First-principles data

Q: What does GGA-PBEsol give for CuNiRhZn in F-43m (remark: without LO-TO splitting)?
A: The highest Γ-point phonon frequency is 249 1/cm.

Task: estimate the HSE result for the (0 1 0) C4OTi5 surface in Immm (thickness t = 8.5 Å).
Answer: work function Φ 3.36 eV

Q: What does GGA-PBEsol give for the (11-20) surface of BaIrRhCu in R3m (8.7 Å film)?
A: The work function Φ is 3.73 eV.

Q: What does DFT-LDA give for the neutral point defect Y_Sn (12-fold site) in SbSn3Y2 in I41/amd (24-atom supercell, referenced to the pure elements) (remark: doubtful: it includes the strain energy of another functional's geometry)?
A: The defect formation energy is 0.91 eV.

Task: estimate the WC result for the (0 0 1) OTi3Zn2 surface in P4132 (thickness t = 5.1 Å) (remark: doubtful: it includes the strain energy of another functional's geometry).
Answer: γ_surf 2.49 J m⁻²

Task: estimate the HSE result for the (1 0 1) BCoMg surface in P4/nmm (thickness t = 11.9 Å).
Answer: electronic density of states near the Fermi level (within about 0.2 eV) 0.232 states/eV per atom

Q: What does sX-LDA give for CaZnSn in F-43m?
A: The theoretical Eg is 0.00 eV.

Q: What does r²SCAN give for rock-salt tin selenide?
A: The a-axis lattice constant is 6.024 Å, the theoretical density is 6.006 g cm⁻³, the average nearest-neighbour interatomic distance is 3.012 Å and the mean bond length at the Sn site for 6-fold coordination is 3.012 Å.
As measured, it has a = 6.02 Å (halite, 298 K). As measured, SnSe (orthorhombic, Pnma) has a density of 6.174 g/cm³.

Task: estimate the r²SCAN+rVV10 result for the neutral point defect Ni_Ti (next to 4 Co, 2 Ni and 5 Si) in CoNiSi2Ti2 in Pmc21 (24-atom supercell, referenced to the pure elements) (remark: doubtful: it includes the strain energy of another functional's geometry).
Answer: defect formation energy 1.98 eV

Task: estimate the r²SCAN+D3(BJ) result for Ge5SiTaTi2 in C2.
Answer: electronic density of states near the Fermi level (within about 0.4 eV) 0.310 states/eV per atom and energy relative to the composition-weighted average of Ti2TaGe6 and Ti2TaSi6 in their C222 forms 8.573 meV atom⁻¹

Q: What does PBEsol+SOC give for the (0 0 1) GeVZr surface in I4/mmm (thickness t = 21.6 Å)?
A: The work function Φ is 3.16 eV.

Q: What does HSE give for Co4GeNb4Si3 in P-43m?
A: The polycrystalline shear modulus in the Voigt-Reuss-Hill approximation is 122.5 GPa, the isotropic Young's modulus in the Voigt–Reuss–Hill (VRH) scheme is 308.9 GPa, the energy relative to the composition-weighted average of NbCoGe and NbCoSi in their F-43m forms is 0.877 meV atom⁻¹, the Poisson's ratio νH in the Hill approximation is 0.262, the vL (polycrystal) is 7.202 km s⁻¹ and the isotropic aggregate VS is 4.093 km s⁻¹.

Q: What does GGA-PBEsol give for the point defect Au_Fe in double perovskite Ba2FeO6W in Fm-3m (1-in-4 replacement) (remark: doubtful)?
A: The near-EF spin polarization is -80.19 %.

Task: estimate the r²SCAN result for the neutral point defect Pu_Sr in O4PuSr in R-3m (24-atom supercell) (remark: doubtful).
Answer: electronic density of states near the Fermi level (within about 0.4 eV) 0.502 states/eV per atom and near-EF spin polarization 99.74 %

Task: estimate the GGA-PBEsol result for the (001) surface of CaIrGa4 in Pmma (13.8 Å film).
Answer: theoretical Eg 0.00 eV

Q: What does PET-OMat-S (machine-learned potential) give for the (11-20) Co4NiPd surface in P-6m2 (thickness t = 3.8 Å)?
A: The γ_surf is 2.19 J m⁻².